When a C atom (in C3H9Si; bonded to 3 H and Si; one of 3 alike) of the adsorbed product of the step N-H* + SiMe3(NMe2) → N-SiMe3* + HNMe2 on SiO₂(101) (α-cristobalite, 4.9 NH₂ nm⁻²) (coverage 0.61 per nm²) is calculated with r²SCAN+rVV10 (remark: one of several forms of this termination; the surface is metastable, as it has a lower form; the product may have lower forms), the bonded C–H distance is 1.09 Å, the bonded C–Si distance is 1.87 Å and the height h above the top non-H atom of the adsorbate-free slab is 1.7 Å.

We ran scalar-relativistic r²SCAN on a two-atom system of uncharged Be and Fe in free space (lowest electronic state found, relative to the separate atoms) (remark: not checked against measurements) and found that its potential energy of interaction with the atoms 1.4 Å apart is 1.933 eV, its potential energy of interaction with the atoms 1.5 Å apart is 0.828 eV, its potential energy of interaction with the atoms 1.6 Å apart is 0.108 eV, its potential energy of interaction with the atoms 1.8 Å apart is -0.972 eV and its potential energy of interaction with the atoms 2 Å apart is -1.343 eV.

When interstitial H in amorphous Ga-Zn-O with an Ga/Zn atomic ratio of 5/1 (charge -1, as a hydroxyl whose O is bonded to Ga at 1.96 Å, Ga at 1.97 Å, with the next O 2.02 Å from H) is calculated with r2SCAN (remark: a learned potential made the glass; this method's wavenumbers just missed their lab check), the harmonic O-H stretching frequency is 3550 cm⁻¹, the interatomic distance of the O–H bond is 0.974 Å and the q_Bader(H) is 0.60 e.

We ran HSE06 on Ir_Si in silicon (charge 0, spin 1/2, about C3v symmetry, nucleus: Ir with 4 Si at 2.31 to 2.34 Å, part of the defect and with the most spin) and found that its atomic spin population (Voronoi partitioning) is 0.251 electrons, its s contribution to the site's PAW-sphere spin magnetisation is 0.001 electrons, its site-projected net spin of p character (PAW sphere) is 0.022 electrons and its atomic d spin population ρd (PAW sphere) is 0.094 electrons.

When Ta(NH)Cl₄(ads) → Ta(NH)Cl₃(ads) + Cl(ads) on ε-TaN(101̄1) (N termination) is calculated with optB88-vdW//rev-vdW-DF2 (remark: this method puts whole depositions too far uphill; a bond is so stretched that an adsorbate may be little more than its pieces), the reaction energy for separately adsorbed reactants and products is -1.27 eV.

When an O atom (bonded to 1 Ga and 3 Zn; 3.92 Å from the defect) at interstitial H (charge -1; as H on metal; nearest metals Zn at 1.6 Å, Ga at 2.6 Å, Zn at 2.6 Å, Zn at 3.0 Å and Ga at 3.1 Å) in amorphous Ga-Zn-O with Ga:Zn = 1:1 is calculated with LAK on r²SCAN geometries (remark: such values missed their lab check; a learned potential made the glass; usually not the lowest form at this charge), the C_Q(¹⁷O) is 3.84 MHz.

When an unsupported 6-cation-layer ZrO₂ (112) slab cleaved from the tetragonal P42/nmc phase (indexed on a 3.6 × 3.6 × 5.2 Å cell, bare, held to its symmetry) is calculated with r²SCAN+rVV10 (remark: not checked against measurements; keeps its phase only while its symmetry is held), the cation-plane spacing d(1–2), numbered from the outermost plane, mean of top and bottom is 1.382 Å, the cation-plane spacing d(2–3), numbered from the outermost plane, mean of top and bottom is 2.094 Å and the cation-plane spacing d(3–4), numbered from the outermost plane, mean of top and bottom is 1.597 Å.

When the reaction C2H4* → CH2CH* + H* on Si/Ti-terminated C54-TiSi2(131) (axes a < b < c) is calculated with harmonic transition-state theory on optB88-vdW//rev-vdW-DF2 (remark: the same calculation in rev-vdW-DF2 missed its lab check on barriers; the barrier may be too low, as DFT didn't follow the whole path), the base-10 logarithm of the forward reaction rate constant in s⁻¹ at 200 °C is 5.5, the base-10 logarithm of the forward reaction rate constant in s⁻¹ at 300 °C is 6.9, the base-10 logarithm of the forward reaction rate constant in s⁻¹ at 400 °C is 7.9, the log10 of the site-normalized backward rate constant in s⁻¹ at unit coverages, 300 °C is 5.3 and the log10 of the reactive sticking probability at 300 °C is -0.1.

We ran r²SCAN+rVV10 on Al-substituted rutile TiO₂ (16-f.u. supercell, 2 Al_Ti, 1 oxygen vacancy) (lowest arrangement found, (001) film at -2% biaxial strain, space group Fmm2) (remark: not checked against measurements; the rutile cell can't hold a distortion that may lower it) and found that its effective coordination number of Ti is 5.6, its maximum Ti displacement from the ideal position is 0.41 Å and its maximum O displacement from the ideal position is 0.21 Å.

We ran r²SCAN+rVV10 on substitutional OH at the S site in a freestanding GaS monolayer (remark: a lower bound, as the guest's own compounds aren't counted; not checked against measurements) and found that its formation energy in the neutral charge state in the Ga-rich limit, with O and H referenced to gas-phase O₂ and H₂, respectively is -1.69 eV and its formation energy in the neutral charge state in the S-rich limit, with O and H referenced to gas-phase O₂ and H₂, respectively is -0.22 eV.

When the etch step *NbOF + *F → NbOF2(g) (the Nb is an adatom, and takes F from the terrace) on Nb(110) bearing 3.3 terrace F per nm² (1.23 nm² cell) is calculated with transition-state theory on RPBE//r²SCAN+rVV10 (remark: not checked against measurements; a higher saddle may lie on the way; its electronic state is in doubt; the products lie above the transition state), the log10 of the first-order rate constant k (s⁻¹) for crossing the barrier at 25 °C is 6.9, the log10 of the first-order rate constant k (s⁻¹) for crossing the barrier at 250 °C is 9.7 and the log10 of the first-order rate constant k (s⁻¹) for crossing the barrier at 600 °C is 11.1.

When Rh_Mo in free-standing monolayer 2H-MoS₂ is calculated with HSE06 (remark: a hybrid suits the metal reservoir poorly; a lower bound, as the guest's own compounds aren't counted; not checked against measurements), the formation energy of the neutral defect under Mo-rich conditions, with μ_Rh referenced to fcc Rh is 4.01 eV and the formation energy of the neutral defect under S-rich conditions, with μ_Rh referenced to fcc Rh is 1.09 eV.